{"formula": "bare Ru(0001) surface", "case": "reaction Hf(NMe2)4 → Hf(NMe2)3* + NMe2* (Hf(NMe2)4 = tetrakis(dimethylamido)hafnium) at a full inhibitor layer of ethanol (bound by EtOH → C2H5O* + ½ H2; 5.7 per nm²), less one molecule per cell,, 1.57 nm² cell, gas at 10 Pa", "xc": "transition-state theory on rev-vdW-DF2//r2SCAN+rVV10", "remark": "not checked against measurements; a product has no bond to the surface, and might desorb; an unconfirmed saddle; the inhibitors move aside, over an unknown barrier; the product can fall back, so it assumes a further step that takes 1 s; with estimated vibrations", "log10 of the site-normalised net rate (s⁻¹) at 150 °C, parallel reactions not considered": -17.5, "log10 of the site-normalised net rate (s⁻¹) at 250 °C, parallel reactions not considered": -15.4, "log10 of the site-normalised net rate (s⁻¹) at 350 °C, parallel reactions not considered": -15.1}
{"formula": "a-SiO2 (4.1 OH/nm²)", "case": "reaction O-[C3H9Si]* + TaCl5 → O-TaCl4* + [C3H9Si]Cl at a full inhibitor layer of (dimethylamino)trimethylsilane (bound by SiMe3(NMe2) + H* → SiC3H9* + C2H7N; 2.8 per nm²), 1.45 nm² cell, gas at 10 Pa", "xc": "transition-state theory on optB88-vdW//r2SCAN+rVV10", "remark": "not checked against measurements; an unconfirmed saddle; one patch of a glass that a learned potential made; the slab has a lower form; with estimated vibrations", "log10 of the site-normalised net rate (s⁻¹) at 250 °C, parallel reactions not considered": -7.4, "log10 of the site-normalised net rate (s⁻¹) at 400 °C, parallel reactions not considered": -5.5, "log10 of the site-normalised net rate (s⁻¹) at 550 °C, parallel reactions not considered": -4.2}